First-principles data

When the (110) surface of TaW2Mo (P1) is calculated with r²SCAN, the surface energy per unit area is 3.59 J/m^2.

When the (100) facet of ytterbium iridium germanide YbIr2Ge2 (P4/nmm, #129) is calculated with r²SCAN, the surface energy per unit area is 1.43 J/m^2.